{"formula": "TlBrF", "sg": "P4/mbm", "xc": "HSE06+D3", "theoretical lowest direct bandgap [eV]": 3.17, "theoretical band gap in the presence of spin-orbit coupling [eV]": 2.50, "crystallographic density Dx [g/cm^3]": 6.29, "formation energy with respect to competing phases [meV atom⁻¹]": 22}